First-principles data

Task: estimate the r2SCAN result for orthorhombic MnCoAlB2 (Amm2).
Answer: resistivity times mean free path along worst axis 22.3 ×10⁻¹⁶ Ω m²

Q: What does r2SCAN give for monoclinic Ag2AuGa2 (C2/c)?
A: The resistivity times mean free path along worst axis is 20.8 ×10⁻¹⁶ Ω m².

Task: estimate the r2SCAN+U result for orthorhombic CsBa2PuO5 (Immm).
Answer: electrons per atom (filled shells, Pu 5f) 4.7, band centre from the valence band top (filled shells, Pu 5f) -1.39 eV, electrons per atom (filled shells, O 2p) 5.0 and band centre from the valence band top (filled shells, O 2p) -1.77 eV

Q: What does r2SCAN give for Sr2PtAu3Al4 (P-4m2)?
A: The states at the Fermi level is 0.47 per eV per atom.

Task: estimate the r2SCAN result for orthorhombic SrNiPtAl5 (Imm2).
Answer: interband ε2 (3 eV) 13 and interband ε2 (5 eV) 6.3

Task: estimate the r2SCAN result for orthorhombic mercury (Cmmm).
Answer: elastic constant (C11) 36.6 GPa, elastic constant (C12) 30.0 GPa, elastic constant (C13) 15.9 GPa, elastic constant (C22) 38.1 GPa, elastic constant (C23) 16.7 GPa and elastic constant (C33) 68.4 GPa

Task: estimate the r2SCAN result for monoclinic Ba4Ir3Ag (Pm).
Answer: colour CIELAB (L*) 73, colour CIELAB (a*) -1, colour CIELAB (b*) -2 and colour CIELAB (C*) 2

Task: estimate the r2SCAN+U shifted to the HSE06 gap result for Na2ZnU2(C2O4)6·4H2O (P-1).
Answer: refractive index at long wavelengths 1.67, electronic permittivity 2.78, refractive index at 589 nm 1.69, birefringence at long wavelengths 0.074, birefringence at 589 nm 0.084 and Abbe number 36